Simulation summary

According to HSE, the (110) surface of PtAg3Zn4 (P4/mmm) (8.2 Å film) has an electron work function of 4.49 eV. According to r2SCAN+D3(BJ), an atomically thin sheet of TiVPtSe6 (Cm, #8) (2 layers thick) has an electron work function of 5.41 eV. At the GGA-PBEsol level, the (101) surface of Ta4IrCo (P4/mcc) (3.9 Å film) shows an electron work function of 4.28 eV. According to r2SCAN+D3(BJ)-ATM, the (10-11) surface plane of Ti4In3 (P63/m, #176) (7.8 Å thick layer) has an electron work function of 3.98 eV. According to HSE, the (0 1 0) surface plane of Y2CuAl3 (Cm, #8) (4.4 Å thick layer) has an electron work function of 4.02 eV. According to HSE, the (1 0 0) surface plane of Ti3TaW4 (Cmm2, #35) (7.9 Å thick layer) has an electron work function of 3.81 eV. According to HSE, a (100) surface slab of Ca2Cu2Ga (ca. 8 Å thick, outermost calcium exchanged for cadmium) has an electron work function of 4.35 eV. According to r²SCAN, the (0 1 0) surface plane of Co2Pt4CuAl (Cm, #8) (4.1 Å thick layer) has an electron work function of 4.76 eV. At the GGA-PBEsol level, the (101) surface of Fe5Si (P4/mmm) (10.6 Å film) shows an electron work function of 4.23 eV. At the r²SCAN level, the (0 1 0) surface plane of Mg2LaPt (Cmcm, #63) (10.3 Å thick layer) shows an electron work function of 2.68 eV. At the LDA level, the (1 0 0) surface plane of TiMo2Al2 (P4/mbm, #127) (13.5 Å thick layer) shows an electron work function of 4.45 eV. According to GGA-PBEsol, the (11-20) surface plane of LaIrZn (P-6m2, #187) (10.8 Å thick layer) has an electron work function of 3.47 eV. At the r²SCAN level, a (100) surface slab of RhPdAs (slab thickness of about 8 Å, surface indexed in the ordered cell) shows an electron work function of 4.64 eV. According to r²SCAN, a (010) surface slab of Co2Pt2NiAl (around 7 Å in thickness, indices relative to the ordered structure's axes, outermost Al exchanged for Ru) (remark: doubtful) has an electron work function of 4.86 eV. According to LDA, the (1 1 0) surface plane of Cs2Rh2NiS4 (Fmmm, #69) (5.1 Å thick layer) (remark: doubtful) has an electron work function of 2.81 eV. At the HSE level, the (0 0 1) surface plane of YAu3 (Pmmn, #59) (5.1 Å thick layer) shows an electron work function of 4.13 eV.